DFT results

1. gaseous Co(CO)4, 10 Pa in 100 Pa of N2: unimolecular rate theory on ωB97M-V//PBE0-D3(BJ) (remark: this method missed its lab check on main-group rates; unsure, as CCSD(T) disagrees) log10 of an upper bound on the total one-step unimolecular decomposition rate in s⁻¹ at 100 °C 1.7, log10 of an upper bound on the total one-step unimolecular decomposition rate in s⁻¹ at 200 °C 3.9, log10 of an upper bound on the total one-step unimolecular decomposition rate in s⁻¹ at 300 °C 5.0, log10 of an upper bound on the total one-step unimolecular decomposition rate in s⁻¹ at 400 °C 5.7
2. gaseous TiCl4, 10 Pa in 100 Pa of N2: unimolecular rate theory on ωB97M-V//PBE0-D3(BJ) (remark: this method missed its lab check on main-group rates) log10 of an upper bound on the total one-step unimolecular decomposition rate in s⁻¹ at 100 °C -32.0, log10 of an upper bound on the total one-step unimolecular decomposition rate in s⁻¹ at 200 °C -22.1, log10 of an upper bound on the total one-step unimolecular decomposition rate in s⁻¹ at 300 °C -15.8, log10 of an upper bound on the total one-step unimolecular decomposition rate in s⁻¹ at 400 °C -11.4